First-principles data

A C atom (in C4H10AlO4; bonded to 2 O and 2 C) of the adsorbed product of the step O-AlMe(OiPr)* + O3 → O-AlMe(OCMe2-OOOH)* (earlier: AlMe2(OiPr) monomer binds at O-H and loses Me as CH4) on α-cristobalite SiO2(101) with 4.9 single silanols per nm² (coverage 0.61 per nm²) was studied in HSE06 ΔSCF on r2SCAN+rVV10 geometries (remark: not checked against measurements; the product may have lower forms), where its core-level C 1s binding-energy shift (relative to C bonded to H, O and 2 C in gaseous AlMe2(OiPr)) equals 1.49 eV.